First-principles data

At the HSE06-D3(BJ)//r²SCAN+rVV10 with a ωB97M-V cluster correction level, the etch step (*Si)GeH2F → *SiF + GeH2(g) (GeH2 leaving) on Si(111) with a single hydrogen atom chemisorbed on each first-layer silicon atom (1.15 nm² cell) (remark: r2SCAN+rVV10 missed its lab check on barriers; the products lie above the transition state; the saddle covers only part of the step) shows an activation barrier of 1.45 eV and an overall barrier (largest rise from any state to a later one, desorption included) of 1.46 eV. At the rev-vdW-DF2//r²SCAN+rVV10 level, the etch step (*O)3Si(OH) + HCl(g) → (*O)3SiCl + H2O(g) (HCl replacing OH) on hydroxylated (101) surface of α-cristobalite SiO2 with 4.9 single silanol groups nm⁻² (1.63 nm² cell) (remark: r2SCAN+rVV10 missed its lab check on barriers) shows an activation barrier (from the adsorbed state) of 1.07 eV, a transition-state energy (relative to the separated reactants) of 0.67 eV, a reverse barrier (from the adsorbed products) of 0.71 eV and an overall barrier (largest rise from any state to a later one, desorption included) of 1.07 eV.